Calculated properties

[HSE06] wurtzite gallium mononitride, missing Ga atom neighboring Mn on the Ga site (V(Ga)–Mn(Ga)), charge +2, spin 5/2, about Cs symmetry, nucleus: Ga with 4 N at 1.93 to 1.94 Å, 5.57 Å from the atom with the most spin, mean of 2 alike (remark: a state with opposed spins is lower; the ground state is unsure): ⁶⁹Ga quadrupole coupling constant = 11.8 MHz, η_EFG = 0.32, local spin population from Voronoi analysis = -0.004 electrons, l = 0 projected spin population in the atom's PAW sphere = -0.006 electrons, p-orbital spin population in the atom's PAW sphere = -0.011 electrons, d-orbital spin population in the atom's PAW sphere = 0.010 electrons